Crystal	Functional	Shortest bond from adsorbate C to surface Ru [Å]	Shortest bond from adsorbate O to surface Ru [Å]	Longest C-C bond length within the adsorbate [Å]	C-O bond length within the adsorbate [Å]
CH3CH2C(C)O adsorbed on Ru(10-15)	rev-vdW-DF2	1.99	2.14	1.52	1.35